| Formula | Space group | Case | Theory | Remark | Result |
|---|---|---|---|---|---|
| monoclinic zirconia | P2₁/c | Sn in an interstitial position, in the lowest form on its migration path | HSE06 | a rival form or path lies close; not checked against measurements | lowest principal elastic dipole moment at charge 0 (positive sign: defect expands the lattice) 11.8 eV; second-largest principal component of the elastic dipole tensor for charge state 0 (positive if the defect expands the lattice) 28.0 eV; maximum eigenvalue of the elastic dipole tensor Pij for q = 0 (positive = expansive) 31.4 eV |
| bixbyite indium oxide | Ia3̄ | Pd at the In position, in its lowest form at each charge | r²SCAN | the supercell may bias an open shell's anisotropy; not checked against measurements | lowest principal elastic dipole moment at charge 0 (positive sign: defect expands the lattice) -6.0 eV; second-largest principal component of the elastic dipole tensor for charge state 0 (positive if the defect expands the lattice) -3.3 eV; maximum eigenvalue of the elastic dipole tensor Pij for q = 0 (positive = expansive) -0.9 eV |
| gallium nitride | - | Mg at the Ga position, in its lowest form at each charge | r²SCAN | not checked against measurements | lowest principal value of the elastic dipole tensor for q = -1, EF = E_VBM (positive = expansive) 2.9 eV; intermediate principal value of the elastic dipole tensor (positive = expansive) for charge state -1, Fermi level at the VBM 2.9 eV; elastic dipole tensor, max. principal value (q = -1, EF at VBM, > 0 for expansion) 4.7 eV |
| α-quartz silica | - | N at the O position adjacent to H in an interstitial position, in its lowest form at each charge | r²SCAN | not checked against measurements | lowest principal elastic dipole moment at charge 0 (positive sign: defect expands the lattice) -0.3 eV; second-largest principal component of the elastic dipole tensor for charge state 0 (positive if the defect expands the lattice) 0.4 eV; maximum eigenvalue of the elastic dipole tensor Pij for q = 0 (positive = expansive) 3.6 eV |
| silicon | - | Ta in an interstitial position, in the lowest form on its migration path | r²SCAN | this method missed its lab check | lowest principal value of the elastic dipole tensor for q = +1, EF = E_VBM (positive = expansive) 5.2 eV; intermediate principal value of the elastic dipole tensor (positive = expansive) for charge state +1, Fermi level at the VBM 5.2 eV; elastic dipole tensor, max. principal value (q = +1, EF at VBM, > 0 for expansion) 5.5 eV |
| hafnium oxide | Pca2₁ | O monovacancy, in its lowest form at each charge | DD-r²SCAN | not checked against measurements | lowest principal value of the elastic dipole tensor for q = +2, EF = E_VBM (positive = expansive) -6.0 eV; intermediate principal value of the elastic dipole tensor (positive = expansive) for charge state +2, Fermi level at the VBM 0.5 eV; elastic dipole tensor, max. principal value (q = +2, EF at VBM, > 0 for expansion) 8.1 eV |
| beta-silicon nitride | P6₃/m | Ga at the Si position, in its lowest form at each charge | r²SCAN | not checked against measurements | lowest principal value of the elastic dipole tensor for q = -1, EF = E_VBM (positive = expansive) 8.5 eV; intermediate principal value of the elastic dipole tensor (positive = expansive) for charge state -1, Fermi level at the VBM 11.3 eV; elastic dipole tensor, max. principal value (q = -1, EF at VBM, > 0 for expansion) 11.9 eV |
| zircon-type ZrSiO₄ | - | La at the Zr position, in its lowest form at each charge | DD-r²SCAN | the supercell may bias an open shell's anisotropy; not checked against measurements | lowest principal elastic dipole moment at charge 0 (positive sign: defect expands the lattice) 24.5 eV; second-largest principal component of the elastic dipole tensor for charge state 0 (positive if the defect expands the lattice) 26.9 eV; maximum eigenvalue of the elastic dipole tensor Pij for q = 0 (positive = expansive) 32.2 eV |
| ruthenium | - | substitutional Cd | GGA-PBEsol | this method missed its lab check | lowest principal value of the force dipole tensor (positive when it dilates the crystal) 8.7 eV; second-largest principal component of the elastic dipole tensor (positive if the defect expands the lattice) 8.7 eV; largest eigenvalue of the defect force-dipole tensor (positive when the defect expands the lattice) 13.0 eV |
| 4H-silicon carbide | - | As at the Si position adjacent to O at the C position, in its lowest form at each charge | r²SCAN | the pair may not be bound; not checked against measurements | lowest principal value of the elastic dipole tensor for q = +3, EF = E_VBM (positive = expansive) -1.2 eV; intermediate principal value of the elastic dipole tensor (positive = expansive) for charge state +3, Fermi level at the VBM 5.7 eV; elastic dipole tensor, max. principal value (q = +3, EF at VBM, > 0 for expansion) 5.7 eV |
| α-quartz germanium dioxide | P3₁21 | N in an interstitial position, in the lowest form on its migration path | HSE06 | a rival form or path lies close; not checked against measurements | lowest principal value of the elastic dipole tensor for q = -1, EF = E_VBM (positive = expansive) -6.8 eV; intermediate principal value of the elastic dipole tensor (positive = expansive) for charge state -1, Fermi level at the VBM 3.8 eV; elastic dipole tensor, max. principal value (q = -1, EF at VBM, > 0 for expansion) 4.2 eV |
| A-lanthanum oxide | - | Co at the La position, in its lowest form at each charge | r²SCAN | the supercell may bias an open shell's anisotropy; not checked against measurements | lowest principal value of the elastic dipole tensor for q = -1, EF = E_VBM (positive = expansive) -5.1 eV; intermediate principal value of the elastic dipole tensor (positive = expansive) for charge state -1, Fermi level at the VBM -4.9 eV; elastic dipole tensor, max. principal value (q = -1, EF at VBM, > 0 for expansion) -0.7 eV |
| cubic scandium oxide | - | O monovacancy adjacent to H in an interstitial position, in its lowest form at each charge | r²SCAN | not checked against measurements | lowest principal value of the elastic dipole tensor for q = -1, EF = E_VBM (positive = expansive) 1.6 eV; intermediate principal value of the elastic dipole tensor (positive = expansive) for charge state -1, Fermi level at the VBM 2.7 eV; elastic dipole tensor, max. principal value (q = -1, EF at VBM, > 0 for expansion) 5.5 eV |
| zinc-blende InP | F-43m | N on P's site next to a vacancy of In, in its lowest form at each charge | DD-r²SCAN | - | lowest principal value of the elastic dipole tensor for q = -3, EF = E_VBM (positive = expansive) -16.1 eV; intermediate principal value of the elastic dipole tensor (positive = expansive) for charge state -3, Fermi level at the VBM -16.1 eV; elastic dipole tensor, max. principal value (q = -3, EF at VBM, > 0 for expansion) -10.7 eV |
| θ-alumina | C2/m | Hf at the Al position, in its lowest form at each charge | HSE06 | the supercell may bias an open shell's anisotropy; not checked against measurements | lowest principal elastic dipole moment at charge 0 (positive sign: defect expands the lattice) 10.4 eV; second-largest principal component of the elastic dipole tensor for charge state 0 (positive if the defect expands the lattice) 15.5 eV; maximum eigenvalue of the elastic dipole tensor Pij for q = 0 (positive = expansive) 19.2 eV |
| magnesium oxide | - | F at the O position adjacent to an O monovacancy, in the lowest form on its migration path | HSE06 | a rival form or path lies close; not checked against measurements | lowest principal value of the elastic dipole tensor for q = +1, EF = E_VBM (positive = expansive) 4.2 eV; intermediate principal value of the elastic dipole tensor (positive = expansive) for charge state +1, Fermi level at the VBM 4.5 eV; elastic dipole tensor, max. principal value (q = +1, EF at VBM, > 0 for expansion) 4.9 eV |
| diamond (carbon) | - | substitutional Al adjacent to H in an interstitial position, in its lowest form at each charge | DD-r²SCAN | the pair may not be bound | lowest principal value of the elastic dipole tensor for q = -2, EF = E_VBM (positive = expansive) 31.0 eV; intermediate principal value of the elastic dipole tensor (positive = expansive) for charge state -2, Fermi level at the VBM 35.3 eV; elastic dipole tensor, max. principal value (q = -2, EF at VBM, > 0 for expansion) 72.6 eV |
| zinc-blende AlAs | F-43m | vacancy of As next to interstitial H, in its lowest form at each charge | DD-r²SCAN | not checked against measurements | lowest principal value of the elastic dipole tensor for q = -1, EF = E_VBM (positive = expansive) -20.1 eV; intermediate principal value of the elastic dipole tensor (positive = expansive) for charge state -1, Fermi level at the VBM -6.0 eV; elastic dipole tensor, max. principal value (q = -1, EF at VBM, > 0 for expansion) 0.7 eV |
| anatase TiO2 | I41/amd | Cr on Ti's site, in its lowest form at each charge | DD-r²SCAN | the supercell may bias an open shell's anisotropy; not checked against measurements | lowest principal value of the elastic dipole tensor for q = +1, EF = E_VBM (positive = expansive) -5.8 eV; intermediate principal value of the elastic dipole tensor (positive = expansive) for charge state +1, Fermi level at the VBM -1.1 eV; elastic dipole tensor, max. principal value (q = +1, EF at VBM, > 0 for expansion) -0.4 eV |
| HZO | Pc | Zr monovacancy adjacent to H in an interstitial position, an ordered alloy, in its lowest form at each charge | HSE06 | not checked against measurements | lowest principal value of the elastic dipole tensor for q = -1, EF = E_VBM (positive = expansive) -2.4 eV; intermediate principal value of the elastic dipole tensor (positive = expansive) for charge state -1, Fermi level at the VBM 7.6 eV; elastic dipole tensor, max. principal value (q = -1, EF at VBM, > 0 for expansion) 15.4 eV |
| disilicon dinitride oxide | Cmc2₁ | H in an interstitial position adjacent to H in an interstitial position, in its lowest form at each charge | DD-r²SCAN | not checked against measurements | lowest principal elastic dipole moment at charge 0 (positive sign: defect expands the lattice) 3.8 eV; second-largest principal component of the elastic dipole tensor for charge state 0 (positive if the defect expands the lattice) 4.2 eV; maximum eigenvalue of the elastic dipole tensor Pij for q = 0 (positive = expansive) 6.8 eV |
| aluminum | - | Mg-vacancy complex, in the lowest form on its migration path | RPBE | a rival form or path lies close; the same calculation in PBEsol missed its lab check | lowest principal value of the force dipole tensor (positive when it dilates the crystal) 0.4 eV; second-largest principal component of the elastic dipole tensor (positive if the defect expands the lattice) 0.4 eV; largest eigenvalue of the defect force-dipole tensor (positive when the defect expands the lattice) 0.5 eV |
| zinc telluride | - | H in an interstitial position, in the lowest form on its migration path | GGA-PBEsol | a rival form or path lies close; not checked against measurements | lowest principal value of the elastic dipole tensor for q = +1, EF = E_VBM (positive = expansive) 5.0 eV; intermediate principal value of the elastic dipole tensor (positive = expansive) for charge state +1, Fermi level at the VBM 5.0 eV; elastic dipole tensor, max. principal value (q = +1, EF at VBM, > 0 for expansion) 6.5 eV |
| zinc oxide | - | Sn at the Zn position, in its lowest form at each charge | r²SCAN | not checked against measurements | lowest principal value of the elastic dipole tensor for q = +2, EF = E_VBM (positive = expansive) 9.8 eV; intermediate principal value of the elastic dipole tensor (positive = expansive) for charge state +2, Fermi level at the VBM 13.4 eV; elastic dipole tensor, max. principal value (q = +2, EF at VBM, > 0 for expansion) 13.4 eV |